Calculated properties

Crystal & Space group & Case & Theory & Remark & Result \\
\hline
PtO$_{2}$N$_{2}$ & R$\bar{3}$m, rhombohedral & point defect $\mathrm{H_{i}}$ & r²SCAN+rVV10 with HSE06 band edges & - & unpaired electrons (charge +1) 0.00; unpaired electrons (charge 0) 1; unpaired electrons (charge -1) 0.00 \\
wurtzite magnesium selenide & P6$_{3}$mc, hexagonal & vanadium replacing Mg & r²SCAN+rVV10 with HSE06 band edges & - & unpaired electrons (charge +2) 1; unpaired electrons (charge +1) 2; unpaired electrons (charge 0) 3 \\
Cs$_{2}$UO$_{2}$(P$_{2}$O$_{7}$) & Pmmn, orthorhombic & vanadium replacing U & r²SCAN with HSE06 band edges & - & unpaired electrons (charge +1) 0.00; unpaired electrons (charge 0) 1; unpaired electrons (charge -1) 0.00 \\
orthorhombic barium carbonate & Pnma, orthorhombic & point defect $\mathrm{N_{O}}$, site 4c at 0.09 0.25 0.6 & r²SCAN with HSE06 band edges & further charges may be stable & unpaired electrons (charge 0) 1; unpaired electrons (charge -1) 0.00 \\
CdGaSbS & R3m, rhombohedral & point defect $\mathrm{Ni_{Ga}}$ & r²SCAN+rVV10 with HSE06 band edges & - & unpaired electrons (charge -1) 2 \\
kesterite-type copper zinc germanium sulfide & - & point defect $\mathrm{Fe_{Zn}}$ & r²SCAN with HSE06 band edges & - & unpaired electrons (charge +1) 5; unpaired electrons (charge 0) 4; unpaired electrons (charge -1) 3 \\
Sr$_{3}$WO$_{6}$ (tristrontium tungstate) & P2$_{1}$/c, monoclinic & point defect $\mathrm{H_{i}}$ & r²SCAN with HSE06 band edges & further charges may be stable & unpaired electrons (charge +1) 0.00; unpaired electrons (charge 0) 1 \\
Ba$_{2}$ZnSi$_{2}$O$_{7}$ & C2/c, monoclinic & point defect $\mathrm{F_{O}}$, site 8f at 0.11 0.13 0.13 & r²SCAN with HSE06 band edges & - & unpaired electrons (charge +1) 0.00; unpaired electrons (charge 0) 1; unpaired electrons (charge -1) 0.00 \\
Mg(NH$_{3}$)$_{2}$Cl$_{2}$ (magnesium chloride diammoniate) & C2/m, monoclinic & point defect $\mathrm{V_{H}}$, site 8j at 0.19 0.4 0.86 & r²SCAN+rVV10 with HSE06 band edges & The perfect crystal gains by a distortion that a defect or a carrier set off in another calculation, so it is probably unstable at 0 K, and these numbers are for the undistorted form & unpaired electrons (charge +1) 0.00; unpaired electrons (charge 0) 1; unpaired electrons (charge -1) 0.00 \\
Sr6CaHf(BO3)6 & R-3 & Be on B's site & r²SCAN with HSE06 band edges & - & unpaired electrons (charge +1) 0.00; unpaired electrons (charge 0) 1; unpaired electrons (charge -1) 0.00 \\
tetragonal zircon bismuth vanadate & - & point defect $\mathrm{H_{i}}$ & r²SCAN with HSE06 band edges & further charges may be stable & unpaired electrons (charge +1) 0.00; unpaired electrons (charge 0) 1 \\
ZnInGeAs$_{3}$ & Cm, monoclinic & point defect $\mathrm{Co_{Zn}}$ & r²SCAN+rVV10 with HSE06 band edges & - & unpaired electrons (charge 0) 3 \\